- 1L Al2SSe2 (α-In2Se3 prototype, bottom→top S-Al-Se-Al-Se), a polar form but with AbBaC stacking, at its own relaxed lattice constant, the polar form being the fourfold-metal-below one: r²SCAN (remark: not checked against measurements) ΔE relative to the polar phase -4.92 meV per 5-atom cell
- monolayer of AlInS3 adopting the α-In2Se3 structure, layer sequence S–In–S–Al–S from top to bottom, polar form = fourfold metal below, reversed form = fourfold metal above, evaluated at the polar form's lattice: HSE06 on r²SCAN+rVV10 geometries (remark: not checked against measurements) ΔE relative to the polar phase 226.20 meV per 5-atom cell, voltage of the top-side vacuum with respect to the bottom-side vacuum 1.853 V
- an α-In2Se3-type monolayer of Ga2O3, in a form with sixfold metals and the middle anion off-centre, on its own relaxed lattice: r²SCAN+rVV10 (remark: not checked against measurements) ΔE relative to the polar phase 40.45 meV per 5-atom cell
- GaInSeTe2 monolayer (α-In2Se3 type, Te-Ga-Se-In-Te bottom to top), relative to the polar form with its fourfold metal at the bottom, polarity-reversed form, own relaxed lattice: PBEsol (remark: not checked against measurements; the gap closes away from the polar form, so it's sensitive to the k-mesh) ΔE relative to the polar phase 432.64 meV per 5-atom cell